{"formula": "orthorhombic V3ScO4Cl4", "sg": "Fmm2", "xc": "SevenNet-l3i5 (machine-learned potential)", "remark": "doubtful: it includes the strain energy of another functional's geometry", "ScOCl–VOCl mixing energy (Pmmn endmembers as reference) [meV per atom]": -3.824}